Q: What does MACE-MPA-0 (machine-learned potential) give for the point defect Se_W in tungsten diarsenide (C2/m) (on 1 of 12 sublattice sites)?
A: The substitution energy is 2.40 eV.

Task: estimate the r²SCAN result for the point defect S_Br in RbAgH2Br4 (I222) (on 1 of 16 sublattice sites).
Answer: computed widest gap near the Fermi level 2.706 eV and computed gap between filled and empty levels 0.373 eV

Q: What does r2SCAN+D3(BJ) give for the point defect Cl_Se (site 2 of 5) in TaSn4Se10 (P-3m1) (on 1 of 30 sublattice sites)?
A: The lattice constant a is 3.762 Å, the lattice constant c is 31.22 Å, the mean distance from the doped site to its 3 nearest neighbours is 2.778 Å and the change in volume per atom is 0.228 %.

Q: What does GGA-PBEsol give for SrMn2F6 (C2/m) (remark: not the ground state)?
A: The lowest optical phonon at the zone centre (negative if imaginary) is 65.30 cm⁻¹.

Task: estimate the r²SCAN result for AgZn4(100) surface (C2/m) (d_slab = 11.8 Å).
Answer: mean distance to the nearest neighbour 2.596 Å, distance between the film's outermost nuclei 10.18 Å and shortest distance between two atoms 2.519 Å

Q: What does HSEsol give for the point defect Mg_Sc in AlB2-type scandium diboride (on 1 of 8 sublattice sites)?
A: The density of states within about 0.4 eV of the Fermi level is 0.214 states/eV per atom.

Task: estimate the r²SCAN result for Ir7NiSn4 (C2/m).
Answer: volume 15.8 Å³/atom

Q: What does GGA-PBEsol give for MgHgZn6S4Se4 (Fmm2) (remark: doubtful)?
A: The mean electronic relative permittivity is 6.918 and the long-wavelength refractive index (mean over directions) is 2.630.

Q: What does GGA-PBEsol give for the point defect Ag_Mg (site 1 of 2) in MgHgS2 (P1) (on 1 of 8 sublattice sites)?
A: The computed widest gap near the Fermi level is 0.864 eV and the computed gap between filled and empty levels is 0.000 eV.

Task: estimate the HSE result for Sr2OTe(110) surface (Cmcm) (d_slab = 12.2 Å).
Answer: ionization energy 4.79 eV

Task: estimate the HSE result for Ge substituting for Ga (site 2 of 4) in Ga8PAs7 (R3) (1 in 16) (remark: doubtful: a hybrid seldom loses a moment, so this one has probably kept a false state from its start).
Answer: computed gap between filled and empty levels 0.000 eV, net spin moment of the cell 0.000 μB and largest spin moment on one atom 0.000 μB

Q: What does GGA-PBEsol give for Nb substituting for Ti in Ti2TaCo3 (P4/mmm) (1 in 8)?
A: The substitution energy is 1.04 eV.

Q: What does TASK give for At2Br (C2) (remark: doubtful)?
A: The hole mass (harmonic mean over directions) is 0.630 m_e.

Task: estimate the optB86b-vdW result for the point defect Va_W (q = 0) (site 3 of 3) in W3VS5Se3 (Pm) (24-atom cell, μ_i = μ_i(pure element)) (remark: doubtful: it includes the strain energy of another functional's geometry).
Answer: defect formation energy 5.23 eV

Q: What does HSE give for K3NaNb4O12 (Im-3m)?
A: The energy of formation is -2.63 eV/atom.

Task: estimate the r²SCAN result for Ba6Au2Al(100) surface (Fmmm) (d_slab = 8.5 Å).
Answer: mean distance to the nearest neighbour 3.387 Å, distance between the film's outermost nuclei 5.857 Å and shortest distance between two atoms 3.262 Å

Q: What does r2SCAN+D3(BJ)-ATM give for YHOSe(100) surface (P21/m) (d_slab = 20.6 Å)?
A: The ionization energy is 5.44 eV.

Q: What does LDA give for CeCoSb2(101) surface (P4/nmm) (d_slab = 7.8 Å)?
A: The net moment is 0.13 μB/atom.

Task: estimate the r²SCAN result for a neutral O vacancy in Zr4C3O (Cmmm) (32-atom cell).
Answer: density of states within about 0.4 eV of the Fermi level 0.245 states/eV per atom

Task: estimate the MACE-MPA-0 (machine-learned potential) result for the point defect H_i (q = 0) in cubic caesium cadmium chloride (Pm-3m) (35-atom cell, μ_i = μ_i(pure element)).
Answer: defect formation energy 0.26 eV

Q: What does LDA give for the point defect V_O (q = 0) (next to 2 Ni and 2 Zn) in NiZn2O4 (Imma) (simulation box of 28 atoms)?
A: The density of states within about 0.4 eV of the Fermi level is 0.433 states/eV per atom, the net spin moment of the cell is 0.002 μB and the largest spin moment on one atom is 0.001 μB.

Q: What does WC give for OsBiSe(010) surface (P21/c) (d_slab = 16.0 Å) (remark: doubtful: the gap is so narrow that the bands may be crossed or inverted)?
A: The computed smallest direct gap is 0.146 eV.

Task: estimate the GGA-PBEsol result for ZrGe2N4 (Cc).
Answer: shear modulus (Hill average) 90.17 GPa, Young's modulus (Hill average) 226.5 GPa and Poisson's ratio (Hill average) 0.256

Q: What does vdW-DF3-opt1 give for Cu2ZnGeS2Se2(110) surface (Pmn21) (d_slab = 10.0 Å)?
A: The ionization energy is 5.10 eV.

Task: estimate the HSE result for the point defect C_N (site 1 of 2) in Ti4GeN3 (P63/mmc) (dopant: C, 5.56%).
Answer: density of states within about 0.4 eV of the Fermi level 0.346 states/eV per atom

Task: estimate the HSE result for ScV2Ga4(101) surface (I4/mmm) (d_slab = 16.0 Å) (remark: doubtful: it includes the strain energy of another functional's geometry).
Answer: surface energy 1.71 J/m2

Q: What does SOGGA give for the point defect Li_Ge in beta-germanium(IV) nitride (on 1 of 18 sublattice sites)?
A: The net spin moment of the cell is 2.999 μB and the largest spin moment on one atom is 0.481 μB.

Task: estimate the HSE result for the point defect Ca_La in KLaTi2O6 (Imm2) (on 1 of 4 sublattice sites) (remark: doubtful: the k-mesh, or the interpolation on it, may be too coarse).
Answer: computed widest gap near the Fermi level 3.395 eV

Task: estimate the PET-MAD-S 1.6 (machine-learned potential) result for 15R-zinc(II) sulfide(11-20) surface (d_slab = 5.7 Å).
Answer: surface energy 0.57 J/m2

Task: estimate the EV93 result for HgZn3S3Te (P3m1).
Answer: computed smallest direct gap 0.395 eV

Task: estimate the MS2 result for MgZnIn4Si2N8 (Amm2).
Answer: hole mass (harmonic mean over directions) 1.029 m_e

Task: estimate the GGA-PBEsol result for the point defect Bi_Hf in Co2HfSi2 (I4/mmm) (on 1 of 5 sublattice sites).
Answer: density of states within about 0.4 eV of the Fermi level 0.578 states/eV per atom